Simulation summary

Within HSE06, orthorhombic InZr₂N(001) surface [#63] (6.9 Å film) (remark: doubtful: it includes the strain energy of another functional's geometry) is found to have a surface energy of 1.30 J/m².